Calculated properties

HfMoS2TeSe (Imm2) by MS1 (remark: doubtful: it includes the strain energy of another functional's geometry) -> formation energy referenced to the Imm2 phases of Hf2S2TeSe and Mo2S2TeSe 106.4 meV per atom
monoclinic Mo3HfS4Te2Se2 (Cm) by MS1 (remark: doubtful: it includes the strain energy of another functional's geometry) -> formation energy referenced to the Imm2 phases of Hf2S2TeSe and Mo2S2TeSe 31.10 meV per atom